Computed values

With PBEsol, we obtain for Ba2CaSe3 [P-3m1] (constrained to the Ba2CaS3 lattice) an elastic stiffness coefficient c33 of 93.21 GPa, an elastic stiffness coefficient c44 of 52.30 GPa, a Hill-averaged Poisson ratio of 0.310, a speed of sound (longitudinal, polycrystalline) of 4.469 km/s, a polycrystalline shear wave velocity of 2.346 km/s and a ΘD (elastic) of 255.9 K.
Calculations on SnGeSe3 [P-31m] with r²SCAN+rVV10 yield an elastic stiffness coefficient c33 of 34.13 GPa, an elastic stiffness coefficient c44 of 8.36 GPa and a Hill-averaged Poisson ratio of 0.303.
Calculations on SiGe [P-6m2] with WC yield an elastic stiffness coefficient c33 of 184.6 GPa, an elastic stiffness coefficient c44 of 40.90 GPa, a Hill-averaged Poisson ratio of 0.225, an empirically estimated Vickers hardness of 8.014 GPa, a speed of sound (longitudinal, polycrystalline) of 6.236 km/s and a polycrystalline shear wave velocity of 3.713 km/s.
With PBEsol, we obtain for K2Na2PoSe [P4/nmm] an elastic stiffness coefficient c33 of 30.58 GPa, an elastic stiffness coefficient c44 of 9.15 GPa, a Hill-averaged Poisson ratio of 0.276, a speed of sound (longitudinal, polycrystalline) of 2.988 km/s, a polycrystalline shear wave velocity of 1.662 km/s and a ΘD (elastic) of 172.8 K.
Calculations on TiGeO4 [I-4] with r2SCAN yield an elastic stiffness coefficient c33 of 42.96 GPa, an elastic stiffness coefficient c44 of 4.09 GPa, a Hill-averaged Poisson ratio of 0.144, a speed of sound (longitudinal, polycrystalline) of 3.097 km/s, a polycrystalline shear wave velocity of 1.998 km/s and a ΘD (elastic) of 238.5 K.
Calculations on MoCu5 [P-62m] with PBEsol yield an elastic stiffness coefficient c33 of 318.6 GPa, an elastic stiffness coefficient c44 of 51.44 GPa, a Hill-averaged Poisson ratio of 0.348, a speed of sound (longitudinal, polycrystalline) of 5.352 km/s, a polycrystalline shear wave velocity of 2.587 km/s and a ΘD (elastic) of 377.1 K.
With HSE06, we obtain for WB2 [R-3m] an elastic stiffness coefficient c33 of 988.0 GPa, an elastic stiffness coefficient c44 of 315.2 GPa, a Hill-averaged Poisson ratio of 0.188, a speed of sound (longitudinal, polycrystalline) of 7.538 km/s, a polycrystalline shear wave velocity of 4.674 km/s and a ΘD (elastic) of 725.6 K.
Calculations on Sc4AgNi2Zn [R-3m] with r2SCAN yield an elastic stiffness coefficient c33 of 148.4 GPa, an elastic stiffness coefficient c44 of 35.53 GPa, a Hill-averaged Poisson ratio of 0.334, a speed of sound (longitudinal, polycrystalline) of 5.150 km/s, a polycrystalline shear wave velocity of 2.571 km/s and a ΘD (elastic) of 331.5 K.
Calculations on Pt3Se2 [R32] with r2SCAN yield an elastic stiffness coefficient c33 of 219.5 GPa, an elastic stiffness coefficient c44 of 11.25 GPa, a Hill-averaged Poisson ratio of 0.413, a speed of sound (longitudinal, polycrystalline) of 3.541 km/s, a polycrystalline shear wave velocity of 1.361 km/s and a ΘD (elastic) of 172.7 K.
With PBEsol, we obtain for Pb4MgS2Se3 [R-3m] an elastic stiffness coefficient c33 of 87.06 GPa, an elastic stiffness coefficient c44 of 43.83 GPa, a Hill-averaged Poisson ratio of 0.281, a speed of sound (longitudinal, polycrystalline) of 3.628 km/s, a polycrystalline shear wave velocity of 2.002 km/s and a ΘD (elastic) of 225.1 K.
Calculations on Ba2Pd6SiAs [R-3m] with HSE06 yield an elastic stiffness coefficient c33 of 122.2 GPa, an elastic stiffness coefficient c44 of 20.98 GPa, a Hill-averaged Poisson ratio of 0.376, a speed of sound (longitudinal, polycrystalline) of 3.925 km/s, a polycrystalline shear wave velocity of 1.750 km/s and a ΘD (elastic) of 211.7 K.
Calculations on Li4RhAg3 [R-3m] with HSE06 yield an elastic stiffness coefficient c33 of 106.5 GPa, an elastic stiffness coefficient c44 of 15.52 GPa, a Hill-averaged Poisson ratio of 0.346, a speed of sound (longitudinal, polycrystalline) of 3.471 km/s, a polycrystalline shear wave velocity of 1.684 km/s and a ΘD (elastic) of 230.9 K.
With AM05, we obtain for KBrF6 [R-3m] an elastic stiffness coefficient c33 of 34.32 GPa, an elastic stiffness coefficient c44 of 4.51 GPa, a Hill-averaged Poisson ratio of 0.349, a speed of sound (longitudinal, polycrystalline) of 2.899 km/s, a polycrystalline shear wave velocity of 1.397 km/s and a ΘD (elastic) of 185.1 K.
Calculations on Rb2GeBr4 [I4/mmm] with WC yield an elastic stiffness coefficient c33 of 35.53 GPa, an elastic stiffness coefficient c44 of 3.59 GPa, a Hill-averaged Poisson ratio of 0.325, a speed of sound (longitudinal, polycrystalline) of 2.809 km/s, a polycrystalline shear wave velocity of 1.430 km/s and a ΘD (elastic) of 144.2 K.
With PBEsol, we obtain for WRu8 [I4/mmm] an elastic stiffness coefficient c33 of 499.8 GPa, an elastic stiffness coefficient c44 of 244.2 GPa, a Hill-averaged Poisson ratio of 0.271, a speed of sound (longitudinal, polycrystalline) of 6.593 km/s, a polycrystalline shear wave velocity of 3.693 km/s and a ΘD (elastic) of 512.2 K.
Calculations on LaAu2Li2 [I4/mmm] with r2SCAN yield an elastic stiffness coefficient c33 of 71.50 GPa, an elastic stiffness coefficient c44 of 20.25 GPa, a Hill-averaged Poisson ratio of 0.333, a speed of sound (longitudinal, polycrystalline) of 3.019 km/s, a polycrystalline shear wave velocity of 1.511 km/s and a ΘD (elastic) of 182.4 K.
With r2SCAN, we obtain for Ag2TiN2 [P-3m1] an elastic stiffness coefficient c33 of 219.6 GPa, an elastic stiffness coefficient c44 of 24.98 GPa, a Hill-averaged Poisson ratio of 0.352, a speed of sound (longitudinal, polycrystalline) of 5.400 km/s, a polycrystalline shear wave velocity of 2.582 km/s and a ΘD (elastic) of 372.8 K.
With vdW-DF-cx, we obtain for LiIrSe2 [P-3m1] (external pressure of 4 GPa) an elastic stiffness coefficient c33 of 105.3 GPa, an elastic stiffness coefficient c44 of 53.42 GPa, a Hill-averaged Poisson ratio of 0.281, a speed of sound (longitudinal, polycrystalline) of 4.245 km/s, a polycrystalline shear wave velocity of 2.342 km/s and a ΘD (elastic) of 300.9 K.
Calculations on ordered Sc0.4In0.4Ga0.2N [R-3m] with PBEsol0 yield an elastic stiffness coefficient c33 of 432.1 GPa, an elastic stiffness coefficient c44 of 101.3 GPa, a Hill-averaged Poisson ratio of 0.279, a speed of sound (longitudinal, polycrystalline) of 7.435 km/s, a polycrystalline shear wave velocity of 4.115 km/s and a ΘD (elastic) of 611.7 K.
Calculations on Nb4Ni3 [P6/mmm] with PBEsol yield an elastic stiffness coefficient c33 of 420.4 GPa, an elastic stiffness coefficient c44 of 85.06 GPa, a Hill-averaged Poisson ratio of 0.279, a speed of sound (longitudinal, polycrystalline) of 6.303 km/s, a polycrystalline shear wave velocity of 3.490 km/s and a ΘD (elastic) of 476.5 K.
Calculations on LiAgSO4 [I-4] with vdW-DF yield an elastic stiffness coefficient c33 of 49.23 GPa, an elastic stiffness coefficient c44 of 10.46 GPa, a Hill-averaged Poisson ratio of 0.394, a speed of sound (longitudinal, polycrystalline) of 4.061 km/s, a polycrystalline shear wave velocity of 1.696 km/s and a ΘD (elastic) of 230.5 K.
With HSE06, we obtain for TaW2 [P6_3/mmc] an elastic stiffness coefficient c33 of 431.8 GPa, an elastic stiffness coefficient c44 of 80.09 GPa, a Hill-averaged Poisson ratio of 0.337, a speed of sound (longitudinal, polycrystalline) of 4.828 km/s, a polycrystalline shear wave velocity of 2.392 km/s and a ΘD (elastic) of 309.3 K.
With PBEsol, we obtain for La2PdNiSb2 [P-6m2] an elastic stiffness coefficient c33 of 96.45 GPa, an elastic stiffness coefficient c44 of 40.86 GPa, a Hill-averaged Poisson ratio of 0.333, a speed of sound (longitudinal, polycrystalline) of 4.087 km/s, a polycrystalline shear wave velocity of 2.045 km/s and a ΘD (elastic) of 237.4 K.
With HSEsol, we obtain for Y4AlS3 [I4/mmm] an elastic stiffness coefficient c33 of 210.7 GPa, an elastic stiffness coefficient c44 of 37.40 GPa, a Hill-averaged Poisson ratio of 0.233, a speed of sound (longitudinal, polycrystalline) of 5.904 km/s, a polycrystalline shear wave velocity of 3.482 km/s and a ΘD (elastic) of 410.5 K.